Calculated properties

hexagonal BaCl2 | LDA | mean electronic relative permittivity: 3.356 | long-wavelength refractive index (mean over directions): 1.832 | birefringence (extraordinary less ordinary index): -0.024 [observed: BaCl2 (monoclinic): refractive index = 1.736 (at 589 nm)]